Calculated properties

## Ni2BeZn (space group P4/mmm), partner: GaN(10-10), face: (1 0 0)
r2SCAN results
work of adhesion to GaN(10−10) (r2SCAN): 2.59 J/m²

## Zr4Ta5Os2Al (space group Amm2), partner: GaN(10-10)
r2SCAN results
work of adhesion to GaN(10−10) (r2SCAN): 2.76 J/m²

## Ni3Be2ZnGe (space group Cmcm), partner: GaN(10-10)
r2SCAN results
work of adhesion to GaN(10−10) (r2SCAN): 1.85 J/m²

## HfTa4N3 (space group R-3m), partner: GaN(10-10)
r2SCAN results
work of adhesion to GaN(10−10) (r2SCAN): 2.55 J/m²
r2SCAN wetting ratio W_a/W_c on GaN(10−10) substrates: 0.49
interfacial excess energy per unit area in contact with GaN(10−10) at the r²SCAN level: 1.92 J/m²

## Sc6Mg2O (space group Fm-3m), partner: GaN(10-10)
r2SCAN results
work of adhesion to GaN(10−10) (r2SCAN): 2.89 J/m²
r2SCAN wetting ratio W_a/W_c on GaN(10−10) substrates: 1.02
interfacial excess energy per unit area in contact with GaN(10−10) at the r²SCAN level: 0.39 J/m²